DFT results

* F4̄3m ZnTe(110)/F4̄3m GaP(110) junction: r2SCAN+rVV10 with HSE06 band edges VBM of the film relative to the substrate 0.22 eV, CBM of the film relative to the substrate 0.04 eV